Computed values

r²SCAN predicts that the (001) face of orthorhombic Ti₃Ni₄Si₄ [Immm, orthorhombic] (no spin) has a surface energy of 2.24 J/m².
r²SCAN predicts that the (111) face of cubic CoAl₂ [Fd3̄m, cubic] (no spin) has a surface energy of 1.91 J/m².